Computed values

[r²SCAN+rVV10] single platinum adatom on molybdenum (110) subjected to 3% in-plane biaxial compression: shortest adatom–Mo bond length at the saddle point of the hop with the lowest activation energy = 2.47 Å, transition-state height above the clean surface's topmost atom, for the lowest-barrier hop = 2.02 Å, QTAIM (Bader) charge at the saddle point of the lowest-barrier hop = -0.75 e, adatom local spin magnetic moment, magnitude, by Hirshfeld analysis at the saddle of the minimum-barrier hop = 0.00 Bohr magnetons
[rev-vdW-DF2] one tin atom adsorbed on the bare (001) face of β-phase Mo2N: shortest distance to an Mo atom at the most stable adsorption site = 2.84 Å, height above the topmost atom of the clean surface at the most stable adsorption site = 1.64 Å, Bader charge at the most stable site = -0.13 e, absolute Hirshfeld spin moment of the adatom at its most stable site = 0.00 Bohr magnetons
[r²SCAN+rVV10] N_1 on monolayer MoTe2 (remark: the saddle lies beneath the surface): shortest adatom–Mo bond length at the saddle point of the hop with the lowest activation energy = 1.74 Å, transition-state height above the clean surface's topmost atom, for the lowest-barrier hop = -1.80 Å, QTAIM (Bader) charge at the saddle point of the lowest-barrier hop = -1.10 e, adatom local spin magnetic moment, magnitude, by Hirshfeld analysis at the saddle of the minimum-barrier hop = 0.06 Bohr magnetons